DFT results

We ran GGA-PBEsol on HfTa₃Se₅O₃ [Pmm2] (remark: doubtful: the cell and its end members may not have kept one structure) and found that its mixing enthalpy with respect to Pmmm HfTa₃O₈ and Pmmm HfTa₃Se₈ is 77.85 meV per atom.